Computed values

## Ag_4/graphene, lowest heaped or upright form
r2SCAN+rVV10 results
shortest Ag-Ag distance in the cluster: 2.58 Å
nearest-neighbour distance to surface C: 2.42 Å
cluster net charge from Bader analysis: 0.03 e
sum of the Hirshfeld spin moments of the cluster atoms: 0.0 μB
E$_{adh}$ (vs. isolated cluster at its as-adsorbed geometry, positive if bound): 0.85 eV

## Ag_4 on clean TaC(100), lowest flat-lying form
r2SCAN+rVV10 results
shortest Ag-Ag distance in the cluster: 2.76 Å
nearest-neighbour distance to surface C: 2.37 Å
cluster net charge from Bader analysis: -0.39 e
sum of the Hirshfeld spin moments of the cluster atoms: 0.0 μB
E$_{adh}$ (vs. isolated cluster at its as-adsorbed geometry, positive if bound): 4.86 eV

## Ag_2 on clean TiC(100), lowest heaped or upright form
r2SCAN+rVV10 results
shortest Ag-Ag distance in the cluster: 2.55 Å
nearest-neighbour distance to surface C: 2.15 Å
cluster net charge from Bader analysis: -0.15 e
sum of the Hirshfeld spin moments of the cluster atoms: 0.0 μB
E$_{adh}$ (vs. isolated cluster at its as-adsorbed geometry, positive if bound): 1.67 eV

## 6-atom silver cluster supported on bare β-Si$_{3}$N$_{4}$(0001), lowest flat-lying form
r2SCAN+rVV10 results
remark: the surface is metastable, as it has a lower form; the flat form isn't level
shortest Ag-Ag distance in the cluster: 2.69 Å
nearest-neighbour distance to surface Si: 2.48 Å
cluster net charge from Bader analysis: 0.86 e
sum of the Hirshfeld spin moments of the cluster atoms: 0.0 μB
E$_{adh}$ (vs. isolated cluster at its as-adsorbed geometry, positive if bound): 7.56 eV

## Ag_3 on clean GaN(10$\bar{1}$0), lowest heaped or upright form
r2SCAN+rVV10 results
shortest Ag-Ag distance in the cluster: 2.62 Å
nearest-neighbour distance to surface N: 2.26 Å
cluster net charge from Bader analysis: 0.29 e
sum of the Hirshfeld spin moments of the cluster atoms: 0.4 μB
E$_{adh}$ (vs. isolated cluster at its as-adsorbed geometry, positive if bound): 3.13 eV